Calculated properties

According to phonons alone in r2SCAN, at 300 K, TaTc in Pm-3m, No. 221 has an electronic mean free path ℓ at T = 300 K calculated with r²SCAN of 49.0 nm.